DFT results

When Hf_Si-Si_N in β-Si3N4 (charge -2, spin 1/2, on the N site with 3 Si at a mean 1.74 Å, about C1 symmetry, nucleus: Si with 3 N at 1.78 to 1.83 Å and 1 Si at 2.39 Å, 2.39 Å from the atom with the most spin) is calculated with PBEsol on HSE06 geometries, the Voronoi atomic spin population ρ is 0.153 electrons. We ran HSE06 ΔSCF on r²SCAN geometries on C_O-Lu_Hf in monoclinic HfO2 (charge +3, on the O site with 3 Hf at 2.04 to 2.14 Å, atom: O with 3 Hf at 2.13 to 2.25 Å and 1 Lu at 2.21 Å, 2.2 Å from the defect) (remark: such values missed their lab check) and found that its O 1s binding energy shift with respect to the corresponding site in the pristine bulk is 0.79 eV and its O 1s core-level shift with respect to the site-averaged pristine bulk value is 1.05 eV. We ran RPBE//rev-vdW-DF2 on the reaction AlH3(N(CH3)3)* → AlH3* + N(CH3)3* on Al-terminated RuAl(100) precovered with 2.5 Me-amd per nm² (1.61 nm² cell, Me-amd: N,N'-dimethylacetamidinate) (remark: any barrier to entering the layer is left out; only an estimate, as no saddle converged; the top lies below the separated reactants or products) and found that its E_a,app (from the gas-phase reactant) is 0.07 eV. We ran rev-vdW-DF2 on MoOCl3 adsorbed on Mo(110) precovered with 10.7 Si per nm² (1.12 nm² cell) (remark: the surface itself rearranges) and found that its Mo–O bond distance in the adsorbate is 2.15 Å. When the reaction O-H* + (O)2Ti(NMe2)2* → (O)3Ti(NMe2)* + HNMe2 (later ligand exchange; following O-H* + Ti(NMe2)4 → O-Ti(NMe2)3* + HNMe2 and then O-H* + O-Ti(NMe2)3* → (O)2Ti(NMe2)2* + HNMe2; the grafted Ti is bonded to two O of the surface) on hydroxylated TiO2 (anatase) (001), 4.7 terminal OH/nm^2 (1.28 nm² cell) is calculated with HSE06-D3(BJ)//r²SCAN+rVV10 (remark: not checked against measurements; other bonds change too; the proton has already passed before the step; the starting fragment isn't quite the equation's), the ΔE to the non-interacting products (reaction energy) is 0.76 eV, the ΔE_r to the adsorbed product state, prior to desorption is -0.70 eV and the energy required to desorb the gaseous product is 1.46 eV. When an In atom (with a share of the trapped electrons; neighbours O at 2.14, 2.20, 2.20 and 2.25 Å; nearest metal In at 3.13 Å; 1.84 Å from the defect) at an O vacancy (charge 0; the missing O was bonded to 4 In; nearest metals In at 1.8 Å, In at 1.9 Å, In at 2.4 Å, In at 2.5 Å and Ga at 3.5 Å) in In-Ga-O in the amorphous phase (In:Ga at. ratio 2:1) is calculated with r²SCAN (remark: such values missed their lab check, which had only other elements; a learned potential made the glass), the ¹¹⁵In nuclear quadrupole coupling constant (C_Q) is 162 MHz and the asymmetry parameter η of the electric field gradient tensor is 0.73. When the etch step (*O)3Si(OH) + HCl(g) → (*O)2SiCl(OH) + *OH (HCl breaking the Si-O back bond) on α-quartz SiO2(10-10) with 7.6 vicinal silanols per nm² (1.31 nm² cell) is calculated with transition-state theory on HSE06-D3(BJ)//r²SCAN+rVV10 (remark: r2SCAN+rVV10 missed its lab check on barriers), the log10 reaction rate (s⁻¹ per free site, from gas, 1 Torr, 25 °C) is -29.7, the log10 reaction rate (s⁻¹ per free site, from gas, 1 Torr, 250 °C) is -15.9, the log10 reaction rate (s⁻¹ per free site, from gas, 1 Torr, 600 °C) is -8.5, the common logarithm of the rate coefficient in s⁻¹ for crossing the barrier from the adsorbed state at 25 °C is -26.1, the common logarithm of the rate coefficient in s⁻¹ for crossing the barrier from the adsorbed state at 250 °C is -9.6 and the common logarithm of the rate coefficient in s⁻¹ for crossing the barrier from the adsorbed state at 600 °C is -0.8. We ran PBEsol ΔSCF on r²SCAN+rVV10 geometries on an O atom (bonded to C, and to Ga of the surface; O-C 1.17 Å, O-surface Ga 2.17 Å) of intact adsorbed Mo(CO)6 on beta-Ga2O3 (010) (clean surface) (coverage 0.73 per nm²) (remark: its lab check passed, but had no case like this; the surface is metastable, as it has a lower form) and found that its binding energy E_b of the oxygen 1s level with respect to the vacuum level of the surface without adsorbates (calibrated to one measured line) is 539.55 eV and its oxygen 1s core-electron binding energy shift (ΔCEBE) from the same level in the substrate is 3.12 eV. When the reaction O-H* + Si2Cl6 → O-Si(SiCl3)Cl2* + HCl (first ligand exchange; SiCl3 = trichlorosilyl) on AlN(10-10) with OH on every surface Al and H on every surface N, one per atom (0.93 nm² cell) is calculated with r²SCAN+rVV10 (remark: this method missed its lab check on barriers; a barrierless path may exist; a lower path may exist), the activation energy with respect to the adsorbed reactant is 0.41 eV, the energy of the transition state above the separated reactants is -0.26 eV, the E_b,rev from an intermediate state is 1.13 eV and the energetic span of the reaction path, desorption included (largest rise from any state to a later one) is 0.57 eV. We ran LAK ΔSCF on r²SCAN geometries on an O atom (of a hydroxyl; neighbours Zn at 1.97 Å (which has 4 O), Zn at 2.00 Å (4 O), Zn at 2.38 Å (4 O); H at 0.982 Å; 0.98 Å from the defect) at interstitial H (charge +1; as a hydroxyl; nearest metals Zn at 2.3 Å, Zn at 2.4 Å, Ga at 2.8 Å, Zn at 3.1 Å and Ga at 3.2 Å) in non-crystalline In–Ga–Zn oxide with [In]:[Ga]:[Zn] = 1:1:2 (remark: a learned potential made the glass; without the cell's charged background, about 0.2 eV higher per unit of positive charge) and found that its O 1s XPS binding energy shift vs. the mean over O atoms in the defect-free film is 1.17 eV. We ran optB88-vdW//rev-vdW-DF2 on the surface reaction SiH4* → SiH3* + H* over Ir(211) in the presence of 1.6 adsorbed acac groups per nm² (1.82 nm² cell, acac: acetylacetonate) (remark: the same calculation in rev-vdW-DF2 missed its lab check on clean surfaces' barriers; a bond is so stretched that an adsorbate may be little more than its pieces; the layer rearranges into a higher form than its reference, and a lower one may exist; an adsorbed state may be short-lived; the layer has a lower arrangement that the search missed; counts from the reactant's rearranged layer; the search may have missed a lower arrangement of the layer; the saddle is mainly another motion than the bond's breaking; further bonds break past the saddle) and found that its reverse activation barrier from the separately adsorbed products is 2.87 eV. We ran LDA on r²SCAN+rVV10 geometries on C2/m β-Ga2O3 as a free-standing (100) film of 6 cation layers (indexed on a 12.2 × 3.0 × 5.8 Å cell, 2×1 cell, bare, doped with 1 Sc for Ga per 35 Å² cell, dopants in the middle layers) (remark: not checked against measurements) and found that its solution energy (taking up bixbyite Sc2O3 and giving off β-Ga2O3) is 0.337 eV per Sc and its absolute difference in vacuum-level step between the doped and undoped films is 0.16 eV. When a C atom (bonded to 3 H and C; one of 2 alike) of intact adsorbed Ru(EtCp)2 on clean Cu2O(111) slab (coverage 0.81 per nm²) is calculated with HSE06 ΔSCF on r²SCAN+rVV10 geometries (remark: its lab check passed, but had no case like this; another termination may be more stable; the surface is metastable, as it has a lower form), the binding energy E_b of the carbon 1s level with respect to the vacuum level of the surface without adsorbates (calibrated to one measured line) is 290.05 eV. We ran r²SCAN+rVV10 on a surface Rh atom (bonded to 9 Rh, and to C of the adsorbate; 0.1 Å above the adsorbate-free surface's top heavy atom; one of 5 alike) beside intact adsorbed dicobalt hexacarbonyl tert-butylacetylene on Rh(111) (clean surface) (coverage 1.01 per nm²) (remark: partly dissociated, with a bond stretched by over 18%; at best metastable, as a reacted form is lower) and found that its lower end of the Rh–Rh bond-length range is 2.64 Å, its Rh-Rh bond length (max) is 2.78 Å and its surface–adsorbate Rh–C bond length is 1.95 Å. We ran PBEsol on wurtzite Al0.67Sc0.33N with 8.33% of the anions replaced by As (stress-free, one quasi-random Al32Sc16N44As4 cell, uniform polarization reversal through the layered hexagonal structure) (remark: not checked against measurements) and found that its polarization reversal barrier is 163.6 meV per formula unit, its total energy change on polarization reversal with the dopant configuration frozen is 7.2 meV per formula unit and its spontaneous polarization P_s (half the switched charge along c) is 104.7 μC cm⁻². When Ca_Al-Zr_Al in α-Al2O3 (charge +1, spin 1/2, about C1 symmetry, nucleus: Al with 6 O at 1.79 to 2.19 Å, 2.19 Å from the atom with the most spin) is calculated with HSE06 (remark: the isotropic part lacks core polarization), the aluminum-27 A-tensor principal value closest to zero is -21.7 MHz, the intermediate-magnitude principal value of the ²⁷Al hyperfine tensor is -22.8 MHz and the ²⁷Al principal hyperfine constant A_ii (largest in magnitude) is -23.4 MHz.